Simulation summary

| Formula | Space group | Method | Computed DD-RSH-CAM minimum direct gap minus fundamental gap [eV] |
|---|---|---|---|
| trigonal beryllium aluminum oxide BeAl₂O₄ | P-3m1, no. 164 | DD-RSH-CAM | 0.00 |
| NaLaHf2O6 | Pmn21 | DD-RSH-CAM with spin-orbit coupling | 0.00 |
| wolframite-type MgWO₄ | - | DD-RSH-CAM with spin-orbit coupling | 0.09 |
| rhombohedral strontium tin fluoride SrSnF₆ | R-3, no. 148 | DD-RSH-CAM with spin-orbit coupling | 0.04 |
| hexacelsian (BaAl₂Si₂O₈) | P-3, no. 147 | DD-RSH-CAM with spin-orbit coupling | 0.18 |
| monoclinic mercury zinc oxide HgZn₆O₇ | P2₁, no. 4 | DD-RSH-CAM with spin-orbit coupling | 0.00 |
| β-SnF₂ | - | DD-RSH-CAM with spin-orbit coupling | 0.78 |
| Be7O6S | R3 | DD-RSH-CAM | 0.06 |